* SrCaPd2P2 (space group Pmm2): r2SCAN Sr–neighbour distance averaged over the 10 closest atoms 3.216 angstrom